DFT results

r2SCAN+rVV10 run on TDMASn precursor on a clean Ta(110) surface, coverage 0.81 per nm², reacted: split into SnC6H18N3 (on Ta), C2H4N (on Ta) and 2 × H (on Ta), 1 Sn-N and 2 C-H bonds opened finished: total Bader charge of the atoms originally in the adsorbate = -3.19 e, ΔWF on adsorption = -1.30 eV
r2SCAN+rVV10 run on HBr adsorbed on the clean Cu(110) surface, coverage 0.93 per nm², reacted: split into Br (on Cu) and H (on Cu), 1 Br-H bond opened finished: total Bader charge of the atoms originally in the adsorbate = -0.79 e, ΔWF on adsorption = 0.29 eV